HISS + one-dimensional multiphonon theory with HSE06 coupling run on ferroelectric orthorhombic HfO2, carbon substituting for oxygen, on the O site with 4 Hf neighbours at a mean 2.18 Å, net spin 0 μB at charge +4 and 1 μB at charge +3, in a metastable form at charge +4 (remark: it has rearranged away from the named sites; from an extrapolated curve; other routes probably dominate; such values missed their lab check badly, and real capture can be far faster) finished: electron trapping cross-section at 300 K, direct multiphonon mechanism, trap charge +4 before capture = 2.4e-24 cm²
HSE06 + one-dimensional multiphonon theory run on zinc-blende CdTe, palladium substituting for cadmium, net spin 3 μB at charge +1 and 2 μB at charge 0 (remark: near or past the s-wave limit, so it only shows fast capture; such values missed their lab check badly, and real capture can be far faster) finished: σp (direct multiphonon, 300 K, q = 0) = 3.9e-14 cm², σp (direct multiphonon, 150 K, q = 0) = 7.3e-14 cm², σp (direct multiphonon, 450 K, q = 0) = 2.7e-14 cm², hole capture coefficient Cp at 300 K by direct multiphonon capture, initial charge state 0 = 5.1e-07 cm³/s, thermal activation energy of σp near 300 K, hole capture by the defect in charge state 0 = -0.02 eV
DD-r²SCAN + one-dimensional multiphonon theory with HSE06 coupling run on antiferrodistortive O3SrTi, mercury substituting for titanium, net spin 1 μB at charge +1 and 0 μB at charge 0, in a metastable form at charge +1 (remark: one charge is never the lowest (negative U); depends on the cell's size; may include a distortion of the host itself; from an extrapolated curve; such values missed their lab check badly, and real capture can be far faster) finished: σp (direct multiphonon, 300 K, q = 0) = 8.5e-16 cm²
r²SCAN + one-dimensional multiphonon theory with HSE06 coupling run on 4H-CSi, carbon-on-silicon antisite defect complexed with the fluorine interstitial, on the hexagonal site of Si, net spin 0 μB at charge +1 and 1 μB at charge 0 (remark: one charge is never the lowest (negative U); other routes probably dominate; such values missed their lab check badly, and real capture can be far faster) finished: electron trapping cross-section at 300 K, direct multiphonon mechanism, trap charge +1 before capture = 1.2e-15 cm², σp (direct multiphonon, 300 K, q = 0) = 9.1e-18 cm²
HSE06 + one-dimensional multiphonon theory run on rock-salt MgO, rhodium substituting for magnesium, net spin 1 μB at charge +2 and 0 μB at charge +1 (remark: other routes probably dominate; such values missed their lab check badly, and real capture can be far faster) finished: σp (direct multiphonon, 300 K, q = +1) = 2.2e-22 cm², σp (direct multiphonon, 150 K, q = +1) = 3e-23 cm², σp (direct multiphonon, 450 K, q = +1) = 5.4e-22 cm², hole capture coefficient Cp at 300 K by direct multiphonon capture, initial charge state +1 = 1.7e-15 cm³/s, thermal activation energy of σp near 300 K, hole capture by the defect in charge state +1 = 0.06 eV
DD-r²SCAN + one-dimensional multiphonon theory with HSE06 coupling run on c-In2O3, cadmium substituting for indium, on the In site with 6 O neighbours at a mean 2.19 Å, net spin 2 μB at charge +1 and 1 μB at charge 0 (remark: the same atoms are lower as another defect; other routes probably dominate; such values missed their lab check badly, and real capture can be far faster) finished: electron trapping cross-section at 300 K, direct multiphonon mechanism, trap charge +1 before capture = 2.2e-23 cm²
HSE06 + one-dimensional multiphonon theory run on wurtzite GaN in P63mc, zinc substituting for gallium complexed with a vacant nitrogen site, net spin 0 μB at charge +2 and 1 μB at charge +1 (remark: one charge is never the lowest (negative U); such values missed their lab check badly, and real capture can be far faster) finished: σp (direct multiphonon, 300 K, q = +1) = 5.3e-18 cm², σp (direct multiphonon, 150 K, q = +1) = 1.3e-18 cm², σp (direct multiphonon, 450 K, q = +1) = 9.4e-18 cm², hole capture coefficient Cp at 300 K by direct multiphonon capture, initial charge state +1 = 5.4e-11 cm³/s, thermal activation energy of σp near 300 K, hole capture by the defect in charge state +1 = 0.04 eV
HISS + one-dimensional multiphonon theory with HSE06 coupling run on m-O2Zr, fluorine substituting for oxygen, on the O site with 3 Zr neighbours at a mean 2.09 Å, net spin 0 μB at charge +1 and 1 μB at charge 0 (remark: from an extrapolated curve; near or past the s-wave limit, so it only shows fast capture; such values missed their lab check badly, and real capture can be far faster) finished: electron trapping cross-section at 300 K, direct multiphonon mechanism, trap charge +1 before capture = 1e-13 cm²